Calculated properties

Formula & System & Functional & Remark & out-of-plane electric field E_z inside the film (negative if antiparallel to P) [MV/cm] \\
\hline
MFM capacitor at V = 0 (film: Pca21 Hf0.5Zr0.5O2 (111), both electrodes: Ru (0001)) & N = 6 cation planes, ordered solid solution, hcp Ru coherently strained to the film, abrupt single-domain slab, P measured from cubic Fm-3m fluorite, one monolayer of Nb in place of the top electrode's first plane, polarized toward the top interface & LDA on r2SCAN+rVV10 geometries & not checked against measurements; the film became distorted at an interface & -3.3 \\
MFM capacitor at V = 0 (film: Pca21 HfO2 (001), both electrodes: Pd (111)) & t_FE = 8 cation layers, Pd (fcc) strained to the FE, abrupt interfaces, single domain, P referenced to Fm-3m fluorite & self-consistent HSE06 on r2SCAN+rVV10 geometries & not checked against measurements; the electrode is strained by up to 5.3%; an electrode reconstructed; a hybrid is unreliable in the metal & 4.4 \\
a shorted capacitor of polar (Pca21) Hf0.5Zr0.5O2 (001) between W(110) electrodes & 8 cation planes thick, ordered alloy, bcc W strained to fit the film, abrupt single-domain model, polarization counted from cubic fluorite, with Hf in place of all the outermost cations at its top interface, polarized toward the top interface & r2SCAN+rVV10 & not checked against measurements & 2.6 \\
ferroelectric t-BaTiO3(001) (P4mm) between (001)-oriented rhodium plates with no voltage across them & film thickness 17 cation layers, ending in TiO2, Rh (fcc) electrodes matched to the film's in-plane lattice, ideal abrupt monodomain model & PBEsol in Quantum ESPRESSO on r2SCAN+rVV10 geometries & not checked against measurements; carriers spilled into the film in r2SCAN+rVV10, so barriers and fields reflect a pinned band edge, not the interface & -1.7 \\
MFM capacitor at V = 0 (film: Pca21 Hf0.5Zr0.5O2 (001), both electrodes: Ti (0001)) & film thickness 8 cation planes, ordered cation arrangement, misfit strain taken up by hcp Ti, sharp interfaces, no domain walls, P measured from cubic fluorite & r2SCAN+rVV10 & not checked against measurements; the film became distorted at an interface & -2.8 \\
a shorted capacitor of polar (Pca21) ZrO2 (001) between W(110) electrodes & 8 cation planes thick, bcc W strained to fit the film, abrupt single-domain model, polarization counted from cubic fluorite, with 1/2 N added for each outermost cation at its top interface, polarized toward the top interface & TASK on r2SCAN+rVV10 geometries & not checked against measurements & -0.5 \\
w-Al0.67Sc0.33N(0001) capacitor (Pt(111) electrodes, shorted, V = 0) & 8 cation planes thick, ordered alloy with zigzag chains of the rarer cation, fcc Pt strained to fit the film, abrupt single-domain model, with 1 N removed and 1 O added for each outermost cation at its top interface, polarized away from the top interface & PBEsol on r2SCAN+rVV10 geometries & not checked against measurements & 2.0 \\
TaN/o-Hf0.5Zr0.5O2/TaN stack in short circuit ((001)-oriented Pca2_1 film, Ta-terminated (111) electrodes) & cation-ordered alloy, 8 cation planes thick, rocksalt TaN coherently strained to the film, sharp interfaces, no domain walls, P with respect to cubic fluorite, fluorine excess of 1/2 per outermost cation at the upper interface, P away from that interface & r2SCAN+rVV10 & not checked against measurements; an electrode reconstructed & 2.5 \\